Within PET-OMat-S (machine-learned potential), Ir3Co2 (space group Cmmm, no. 65) (remark: without LO-TO splitting) is found to have a highest zone-center phonon frequency of 317 cm⁻¹.